DFT results

bixbyite In₂O₃ (space group Ia3̄), sulfur-for-oxygen substitution, charge +1, spin 1/2, about C1 symmetry, nucleus: In with 6 O at 2.11 to 2.33 Å, 4.58 Å from the atom with the most spin by r²SCAN on HSE06 geometries (remark: this charge is never the stable one) => quadrupole coupling eQVzz/h of ¹¹⁵In 123 MHz, net spin on the atom (in its Voronoi cell) 0.004 electrons